DFT results

* ordered Sn₀.₂₅Si₀.₇₅ in No. 156: PBEsol average volume per atom 23 A^3/atom
* Hf3C2N in I4/mmm: PET-MAD-S 1.6 (machine-learned potential) elastic stiffness c44 147.1 GPa, polycrystalline Poisson's ratio ν (Hill average) 0.194, polycrystalline longitudinal sound velocity 5.889 km s⁻¹, polycrystalline shear wave velocity 3.630 km s⁻¹, elastic Debye temperature θD 518.0 K
* AlGaAu, (110) film, ~11 Å thick, outermost Al replaced by Mg: PBEsol density of states N(E) averaged over approximately EF ± 0.2 eV 0.382 states/eV per atom
* SnMnCl₆ in No. 146, sheet, 1 ML: rev-vdW-DF2 maximum local spin moment 4.400 μ_B
* HfTaC2 in Cm: PET-OMat-S (machine-learned potential) bulk modulus K 270 GPa
* ordered Ta₀.₂₅Nb₀.₇₅N in No. 187, C-on-N substitution (C_N) (next to 6 Nb), on 1 of 16 sublattice sites: PBEsol cell parameter a 2.937 Å, lattice constant c 11.43 Å, ⟨d⟩ from the doped site to its 6 NNs 2.214 Å, relative change in mean atomic volume 0.253 %
* SrCaTi2O6 in Fm-3m: LDA mass density 4.708 g/cm³, avg. NN distance rNN 2.075 Å, cell parameter a 7.667 Å, mean Sr–neighbor distance (12 nearest neighbors) 2.711 Å, mean Ca–neighbor distance (12 nearest neighbors) 2.711 Å
* ordered In₀.₂₅Ga₀.₂₅Sc₀.₅N in No. 156, Se-on-N substitution (Se_N) (next to 3 In and 1 Sc), on 1 of 16 sublattice sites: r2SCAN cell parameter a 3.505 Å, lattice constant c 10.98 Å, ⟨d⟩ from the doped site to its 4 NNs 2.554 Å, relative change in mean atomic volume 4.920 %